First-principles data

SrZn₂MnF₈ (I4̄) / r²SCAN+U / mn* parallel to the (001) plane: 0.50 m0 / me* along c: 0.53 m0
NdEr3S6 (P21/m) / r2SCAN / b-axis electron effective mass: 0.40 m0 / electron mass 14° off the ab-plane normal: 0.90 m0 / effective mass of electrons at an angle of 14° to the crystallographic a axis: 1.5 m0
CdNbO3F (P21/m) / r2SCAN / b-axis electron effective mass: 1.5 m0 / effective mass of electrons at an angle of 8° to the crystallographic a axis: 2.1 m0 / electron mass 8° off the ab-plane normal: 9.3 m0
Sr₅O(PO₄)₃ (P6₃/m) / r2SCAN / me* along c: 7.2 m0
LaCrTiO₆ (P3̄1c) / r²SCAN+U / mn* parallel to the (001) plane: 2.9 m0 / me* along c: 6.0 m0
NaBa2YTe4 (P2/m) / r²SCAN+rVV10 / b-axis electron effective mass: 0.27 m0 / electron effective mass along [101]: 0.30 m0 / electron effective mass along [101̄]: 3.4 m0
C₁₀H₁₂MnN₆O₂Se₂ (P2₁/c) / r²SCAN+rVV10 / electron effective mass along the a axis: 4.5 m0 / b-axis electron effective mass: 9.2 m0
Ba₃Hf₂TiO₉ (P3̄m1) / r2SCAN / mn* parallel to the (001) plane: 0.91 m0 / me* along c: 0.97 m0
C12H16Cl3Cu3N4 (P-1) / r²SCAN+rVV10 / effective electron mass at 6° to the [11̄0] direction: 5.7 m0 / effective electron mass at 22° to the [110] direction: 8.1 m0 / electron mass 9° off the ab-plane normal: 29 m0
K₂TlAlO₄ (I4̄) / r2SCAN / mn* parallel to the (001) plane: 0.56 m0 / me* along c: 0.52 m0
CaAu₂F₁₂ (P4̄m2) / r²SCAN+rVV10 / mn* parallel to the (001) plane: 1.9 m0 / me* along c: 2.0 m0
ordered Mg₀.₅Cd₀.₅S (Cm) / r2SCAN / b-axis electron effective mass: 0.24 m0 / electron effective mass at 2° from the c axis: 0.25 m0 / effective electron mass at 2° to the a* axis: 0.26 m0